Computed values

EV93 run on BiNS2F6 in Cmmm, +0.75% shear strain between [100] and [010] finished: computed energy gap = 2.2 eV
mBEEF run on B2 CoFe in Pm-3m finished: DOS within ~0.2 eV of EF = 0.418 states/eV per atom, mean Fermi velocity ⟨vF⟩ = 5.787 10⁵ m/s, spin polarization P close to the Fermi level = -37.88 %, maximum site-projected spin moment = 2.981 μ_B [experimental value: ordered moment = 2.9 μB (for Fe)]
SOGGA run on K₂PdH₆ in Fm3̄m finished: softest optical mode frequency at q = 0 (negative if unstable) = 116.4 cm^-1, mean high-frequency relative permittivity = 2.972, direction-averaged n(0) = 1.724, signed birefringence (nε − nω) = 0.000
EAM (force field) run on WCoPt₂ in P4/mmm (remark: not the ground state) finished: average volume per atom = 15 A^3/atom
HSE06 run on Rb₂TiWN₄ in I4̄, +2% (001) biaxial strain finished: computed energy gap = 2.6 eV
r2SCAN run on Mn2AlGa in P4/mmm, on the lattice of Mn2CuGa finished: DOS within ~0.2 eV of EF = 0.515 states/eV per atom, mean Fermi velocity ⟨vF⟩ = 5.062 10⁵ m/s, spin polarization P close to the Fermi level = -35.39 %, maximum site-projected spin moment = 2.899 μ_B
SevenNet-l3i5 (machine-learned potential) run on VRh₇ in P6̄m2 (remark: without LO-TO splitting) finished: highest-frequency Γ mode without LO–TO splitting = 239 cm^-1
G0W0+BSE run on CsGeSbI₆ in P312 finished: EB of the lowest-lying direct exciton = 0.793 eV, EX (lowest bright state) = 3.093 eV, refractive index at λ = 589 nm from the Bethe–Salpeter equation = 2.431